DFT (r2SCAN) gives CaLa2SnO6 (R-3) an energy of formation of -3.09 eV per atom.

r2SCAN+rVV10 gives InSbO2F4 (P21/c) a bulk modulus of 58 GPa.

DFT (r2SCAN) gives hexagonal NdB<sub>3</sub>N<sub>4</sub> (P-62c) a shear modulus of 168 GPa and a Young's modulus of 413 GPa.

hybrid DFT (HSE06) predicts that rhombohedral Cu<sub>2</sub>Sr<sub>8</sub>Li<sub>2</sub>NaSi<sub>4</sub>I<sub>2</sub>Cl<sub>3</sub> (R-3m) has a calculated band gap of 0.59 eV.

hybrid DFT (HSE06) predicts that tetragonal GaZn<sub>3</sub>S<sub>4</sub>Cl (P-4) has a calculated least direct gap of 3.15 eV and a calculated band gap with spin-orbit coupling of 3.13 eV.

DFT (r2SCAN) gives orthorhombic NiCaO<sub>3</sub> (Pnma) a bulk modulus of 182 GPa.

DFT (r2SCAN) gives rhombohedral CaGe<sub>3</sub>Se<sub>6</sub> (R3) an energy of formation of -0.62 eV per atom.

a learned potential, on slabs that it relaxed and DFT didn't predicts that monoclinic PdCa<sub>2</sub>KSbO<sub>6</sub> (C2/c) has a mean surface energy of the equilibrium shape, from slabs that a learned potential relaxed and DFT didn't of 0.99 J/m², a share of the equilibrium shape on its main form of face, from slabs that a learned potential relaxed and DFT didn't of 42 %, a flatness of the equilibrium shape, from slabs that a learned potential relaxed and DFT didn't of 1.12, an elongation of the equilibrium shape, from slabs that a learned potential relaxed and DFT didn't of 1.38 and a sphericity of the equilibrium shape, from slabs that a learned potential relaxed and DFT didn't of 0.91.

r2SCAN+rVV10 gives tetragonal AlCuSi<sub>2</sub>P<sub>4</sub> (I-4) an energy of formation of -0.40 eV per atom.

DFT (r2SCAN) predicts that orthorhombic gadolinium titanium niobate (Pna2<sub>1</sub>) has a shear modulus of 92 GPa and a Young's modulus of 237 GPa.

r2SCAN+rVV10 gives monoclinic NbSc<sub>22</sub>GdTe<sub>12</sub>Se<sub>24</sub> (Pm) an energy of formation of -1.71 eV per atom.

DFT (r2SCAN) predicts that the (210) facet of orthorhombic RhScB<sub>2</sub> (Pnma) has a surface energy of 2.35 J/m².